DFT results

Within PET-OMat-S (machine-learned potential), a neutral vacant N site (Va_N) (site 7 of 8) in In3GaAl4N8 in P3m1, No. 156 (relative to the pure elements, supercell of 48 atoms) is found to have an energy of formation of 0.86 eV.

Neutral Cu on the Al site (Cu_Al) (9-fold site) in PtCu2Al2 in P3m1, No. 156 (simulation box of 30 atoms) was studied in DFT-HSE06, where its mean density of states in a window of roughly ±0.4 eV centred on EF equals 0.295 states/eV per atom.

Within DFT-PBEsol, NaLuSeS in P2/m, No. 10 is found to have a calculated energy gap of 1.80 eV.

Within HSE12s, Co3Ni5Cu2 in P3m1 (remark: doubtful: the cells may be in different spin or electronic states, so their differences needn't come from the stated change) is found to have a spin polarisation near the Fermi level of -31.76 %.